First-principles data

When a film of Cu(110) [Fm-3m] on SrBiO3(10-1) [P21/c] is calculated with r2SCAN+rVV10 (remark: this method failed a lab check: work of separation), the work of interfacial separation is 2.04 J/m².

We ran r2SCAN+rVV10 on Fm-3m Rh(100) on I4/mmm Ba4Sb2O(001) and found that its d_min (film–substrate) is 2.77 Å and its interfacial dipole is 2.80 eV.

When Fm-3m BaSe(100) on F-43m GaAs(110) is calculated with r2SCAN+rVV10 with HSE06 band edges, the valence band offset of BaSe with respect to GaAs is -0.755 eV and the conduction band offset of BaSe with respect to GaAs is 0.607 eV.

We ran r2SCAN+rVV10 on F-43m TiPtGe(100) on F-43m GaAs(100), fit 2 and found that its work of interfacial separation is 2.52 J/m², its d_min (film–substrate) is 2.47 Å and its interfacial dipole is 0.0344 eV.